HfF4(100) slab, ligand transfer F* + BF2Cl → Cl* + BF3, which hands Cl to a top Hf atom (originally bonded to 6 F), 1.52 nm² cell by rev-vdW-DF2//r2SCAN+rVV10 (remark: r2SCAN+rVV10 missed its lab check on barriers; a more strongly bound state lies off this path) -> overall barrier (largest rise from any state to a later one, desorption included) 0.10 eV
Si–Ge bond cleavage in SiH2(GeH3)-GeH3 (a cluster model of SiGe) by OH⁻ in aqueous solution, 4 further explicit waters, etchant at 1 mol/L, an alternative to the lowest path found, direct path with no adduct by ωB97M-V/C-PCM//B3LYP-D4 (remark: this method missed its lab check; ωB97M-V's barriers for Ge and SiGe are far above those from measured etch rates) -> Gibbs energy barrier at 25 °C (largest rise from the reactants or any minimum reached first) 54.8 kJ/mol
Ir1 Si1 (space group Pnma), Ti solute, rich limits set by the pure elements or spontaneous vacancies, ignoring other compounds by PBEsol on r2SCAN geometries (remark: the same calculation in r2SCAN missed its lab check; this route is in doubt) -> equilibrium activation energy of diffusion by Ir vacancies, from its most stable site (Ir-rich) 5.60 eV, equilibrium activation energy of diffusion by Ir vacancies, from its most stable site (Si-rich) 3.41 eV
body-centered cubic Nb, substitutional iron (FeNb) by RPBE -> local moment on the solute 1.0 μB, change in the total moment from the defect 0.1 μB
amorphous In-Ga-Zn oxide (In:Ga:Zn = 1:2:1), O atom (bonded to 1 In, 2 Ga and 1 Zn; 3.64 Å from the defect) at an O vacancy holding one H (charge +1; as H on metal; the missing O was bonded to 1 In and 2 Zn; nearest metals Zn at 1.9 Å, In at 1.9 Å, Zn at 1.9 Å, Ga at 3.5 Å and Ga at 3.7 Å) by r²SCAN (remark: not checked against measurements; a learned potential made the glass; includes a lasting rearrangement of the glass; without the cell's charged background, about 0.2 eV higher per unit of positive charge; with the core hole its sign may differ) -> initial-state O 1s binding-energy shift (relative to its element's mean in the defect-free film) 0.59 eV, initial-state O 1s binding-energy shift (relative to the same atom without the defect) 0.01 eV
wurtzite GaN (space group P6_3mc), complex of a lithium atom occupying a gallium lattice site and a scandium atom occupying a gallium lattice site (LiGa–ScGa), charge -2, atom: N with 2 Ga at 1.87 Å, 1 Sc at 1.98 Å and 1 Li at 2.04 Å, 2.0 Å from the defect by HSE06 ΔSCF on r2SCAN geometries (remark: such values missed their lab check) -> core-level N 1s binding-energy shift (relative to the perfect crystal) -2.22 eV
C-type (bixbyite) Y2O3(111) without adsorbates, Cl atom (bonded to 3 Y of the surface) of reacted SiMe3Cl (split into C3H9Si (on O and Y) and Cl (on Y)), coverage 0.52 per nm² by r2SCAN on r2SCAN+rVV10 geometries (remark: other products may be lower) -> Bader charge of Cl (ground state) -0.82 e, Bader charge of Cl (with the core hole, counting its charge) -0.01 e, adsorbate's gain of Bader electrons with the core hole (which overstates the charge transfer) 0.17
ZrSiO4 (space group I41/amd), Y on Zr's site next to a vacancy of O, charge 0, spin 1/2, about Cs symmetry, nucleus: Zr with 8 O at 2.11 to 2.28 Å, 3.66 Å from the atom with the most spin by HSE06 (remark: this charge is never the stable one; the isotropic part is numerically unsure by about 3 MHz; the isotropic part lacks core polarization) -> principal ⁹¹Zr hyperfine value (smallest in size) -13.5 MHz, principal ⁹¹Zr hyperfine value (middle in size) -13.7 MHz, principal ⁹¹Zr hyperfine value (largest in size) -20.5 MHz
Rh(111) (clean surface), surface Rh atom (bonded to 9 Rh, and to C and Co of the adsorbate; 0.2 Å above the adsorbate-free surface's top heavy atom; one of 2 alike) beside intact adsorbed CoCp2, coverage 1.01 per nm² by PBEsol ΔSCF on r2SCAN+rVV10 geometries (remark: its lab check passed, but had no case like this; partly dissociated, with a bond stretched by over 18%; includes a rearrangement of the slab) -> core-level Rh 3d5/2 binding energy (from the Fermi level, calibrated to one measured line) 307.03 eV, core-level Rh 3d5/2 binding-energy shift (relative to the substrate's own line) -0.19 eV
a-Ga-Zn-O (cation ratio Ga:Zn = 1:2), O atom (bonded to 4 Zn; 3.01 Å from the defect) at interstitial H (charge -1; as a hydroxyl; nearest metals Zn at 2.2 Å, Zn at 2.4 Å, Zn at 2.5 Å, Zn at 2.6 Å and Zn at 2.7 Å) by r²SCAN (remark: not checked against measurements; a learned potential made the glass; metals trap two of the electrons, and in HSE06 such forms are almost never as stable as charge +1; includes a lasting rearrangement of the glass; without the cell's charged background, about 0.2 eV higher per unit of positive charge; with the core hole its sign may differ) -> initial-state O 1s binding-energy shift (relative to its element's mean in the defect-free film) -0.54 eV, initial-state O 1s binding-energy shift (relative to the same atom without the defect) -0.37 eV
single Mo adatom on one layer of pseudomorphic Ru on W(110) by transition-state theory on PBEsol (remark: not checked against measurements; a lower route may have been missed; the clean slab's structure differs between functionals; the added element's arrangement is assumed; the prefactor is assumed, and may be tenfold off) -> rate per path of exchange with a surface atom (25 °C) 1.4 s⁻¹, rate per path of exchange with a surface atom (100 °C) 450 s⁻¹, rate per path of exchange with a surface atom (250 °C) 320000 s⁻¹, rate per path of exchange with a surface atom (400 °C) 1.2e+07 s⁻¹
a-InGaZnO (In:Ga:Zn = 2:1:3), O atom (of a hydroxyl; neighbours Zn at 2.06 Å (which has 4 O), In at 2.08 Å (5 O), Zn at 2.14 Å (5 O); H at 1.037 Å; 1.04 Å from the defect) at interstitial H (charge +1; as a hydroxyl; nearest metals In at 2.4 Å, Zn at 2.4 Å, Zn at 2.5 Å, Zn at 2.6 Å and Zn at 2.7 Å) by r2SCAN ΔSCF (remark: a learned potential made the glass; without the cell's charged background, about 0.2 eV higher per unit of positive charge) -> core-level O 1s binding-energy shift (relative to its element's mean in the defect-free film) 1.05 eV
reaction SiH2Cl2* → SiHCl2* + H* on Si-terminated CoSi2(111) precovered with 2.7 Me-amd per nm², 1.49 nm² cell, Me-amd: N,N'-dimethylacetamidinate by RPBE//rev-vdW-DF2 (remark: not checked against measurements; the layer rearranges into a lower form than its reference; the layer has a lower arrangement that the search missed) -> reaction energy (each species adsorbed separately) -0.28 eV
a-InGaZnO (In:Ga:Zn = 10:1:1), O atom (bonded to 4 In; 2.60 Å from the defect) at an O vacancy holding one H (charge +1; as H on metal; the missing O was bonded to 4 In; nearest metals In at 2.1 Å, In at 2.1 Å, In at 2.5 Å, In at 2.9 Å and Zn at 3.7 Å) by HSE06 on r2SCAN geometries (remark: such values missed their lab check; a learned potential made the glass) -> quadrupole coupling C_Q of ¹⁷O 1.99 MHz
Al3 Ni2 (space group P-3m1), rhodium atom occupying a nickel lattice site (RhNi) by r²SCAN (remark: not checked against measurements) -> solution energy (against bulk Rh and bulk Ni) -0.56 eV
C-type (bixbyite) In2O3(111) without adsorbates, C atom (bonded to 2 H, O and C) of intact adsorbed EtOH, coverage 0.56 per nm² by HSE06 ΔSCF on r2SCAN+rVV10 geometries (remark: not checked against measurements) -> core-level C 1s binding-energy shift (relative to C bonded to 2 H, O and C in gaseous EtOH) -0.23 eV